Relaxed structures from a DFT study of the gas-phase abstraction Ru(CH3)Cp(CO)2 + NH2 → Ru(CH2)Cp(CO)2 + NH3

They can include metastable forms and fragments. Learned potentials proposed many of the starting structures.

The reactants' complex (8 C, 10 H, 1 N, 2 O and 1 Ru atoms, doublet), relaxed in ωB97X-D3(BJ):
22
pbc="F F F"
Ru 0.355 0.572 -0.286
C -1.198 -0.006 -1.615
H -1.639 -0.959 -1.279
H -1.996 0.753 -1.6
H -0.881 -0.133 -2.661
C -0.676 1.699 1.359
H -1.273 2.596 1.203
C 0.734 1.654 1.651
H 1.397 2.515 1.735
C 1.105 0.297 1.819
H 2.103 -0.07 2.053
C -0.07 -0.517 1.634
H -0.121 -1.603 1.7
C -1.159 0.36 1.373
H -2.184 0.054 1.17
C 1.464 -0.623 -1.181
O 2.142 -1.381 -1.716
C 0.744 1.932 -1.503
O 0.968 2.783 -2.238
N -0.038 -3.366 -0.129
H 0.781 -3.714 -0.644
H -0.555 -2.842 -0.846
